DFT results

Compound & Space group & System & Functional & Remark & Electron effective mass [m_e] \\
\hline
C$_{12}$H$_{12}$N$_2$Te$_2$ & P$\bar{1}$ & -1.2% uniaxial strain along [001] & HSE06+D3(BJ) & - & 1.27 \\
SiI$_3$At & Pmn2$_1$ & at 4 GPa & rev-vdW-DF2 & - & 0.47 \\
ordered Al$_{0.8}$In$_{0.2}$P$_{0.4}$Sb$_{0.6}$ & Imm2 & - & r2SCAN & - & 0.40 \\
N & P$\bar{1}$ & at 1 GPa & HSE06+D3(BJ) & - & 1.04 \\
ordered Hf$_{0.5}$Zr$_{0.5}$O$_2$ & Pmmn & - & r2SCAN & - & 1.00 \\
ordered KSn$_2$Se$_{0.5}$S$_{3.5}$ & P1 & +2% biaxial strain in the (010) plane & PBEsol & - & 0.79 \\
ordered Ge$_{0.75}$Si$_{0.25}$C & P$\bar{6}$m2 & -1% uniaxial strain along [11-20] & r2SCAN+rVV10 & - & 0.37 \\
GeSe2 & I-42d & at 2 GPa & PBEsol+D3(BJ)-ATM & doubtful: it relaxed to a cell whose proportions differ from the given one's by over 8% & 0.34 \\
C5H13O3P & P21/c & at 2 GPa & rMS-RPBEl & doubtful & 3.17 \\
TiZnBr$_6$ & Fm$\bar{3}$m & - & PBEsol & - & 0.36 \\
CaF$_2$ & Fm$\bar{3}$m & +0.5% uniaxial strain along [111] & WC & - & 0.55 \\
LuSF & R$\bar{3}$m & +3.38% shear strain between [0001] and [11-20] & TASK & doubtful & 0.55 \\
ordered Ba$_{0.5}$Sr$_{0.5}$TiO$_3$ & P4/mmm & on the lattice of BaSrZr2O6 & r2SCAN+rVV10 & doubtful & 0.72 \\
CaSr$_2$NAs & P4/mmm & - & r2SCAN & - & 0.17 \\
C$_4$Cl$_3$CoO$_4$Si & R3 & at 1.5 GPa & r2SCAN+D3(BJ) & - & 6.55 \\
SnHgLi$_2$SSe$_3$ & Cm & - & r2SCAN & - & 0.18 \\
TeF6 & Im-3m & at 6 GPa & r2SCAN & - & 0.72 \\
AlGaS2Se & Cmc21 & +1.6% biaxial strain in the (010) plane, other dimensions held & PBEsol+D3(BJ) & - & 0.43 \\
Cd$_2$TeSO$_8$ & P$\bar{4}$m2 & - & SOGGA & - & 0.46 \\
ordered Cu$_2$HgSi$_{0.5}$Ge$_{0.5}$S$_4$ & Amm2 & - & PBEsol & doubtful: the gap is so narrow that the bands may be inverted & 0.07 \\
C8H6S2 & P21/c & +1.5% uniaxial strain along [001] & PBEsol+D3(BJ) & - & 2.94 \\
NiKO$_6$I & P312 & +2.4% uniaxial strain along [0001] & SCAN & doubtful & 4.03 \\
C8H8ClNO6 & P-1 & at 2 GPa & HSE06+D3 & - & 2.23 \\
Sr2AuAsO6 & C2/m & - & HSE06 & - & 2.60 \\